1. orthorhombic Al1 Se3 Y1 in Cmc21: r2SCAN+rVV10 elastic constant (C44) 5.7 GPa, elastic constant (C55) 25.5 GPa, elastic constant (C66) 9.4 GPa